With r2SCAN+rVV10, we obtain for a neutral thallium-on-zirconium antisite defect (TlZr) in ZrCdTlF7 [#63] (calculated in a cell of 40 atoms) a net spin magnetic moment per cell of 1 μ_B and a maximum spin magnetic moment on a single atom of 0.200 μ_B.